Simulation summary

DFT (r2SCAN) predicts that Ca<sub>5</sub>Sn<sub>2</sub>Te<sub>8</sub> [Immm, orthorhombic] has a bulk modulus of 33 GPa. hybrid DFT (HSE06) gives SrZrGeO<sub>5</sub> [C2/c, monoclinic] a calculated least direct gap of 5.49 eV and a calculated band gap with spin-orbit coupling of 5.49 eV. DFT (r2SCAN) predicts that the (01-12) face of LiScTi<sub>2</sub>O<sub>6</sub> [R3, rhombohedral] has a surface energy of 1.28 J/m2. DFT (r2SCAN) predicts that MnFeB<sub>2</sub> [Pmc2<sub>1</sub>, orthorhombic] has a formation energy of -0.37 eV/atom.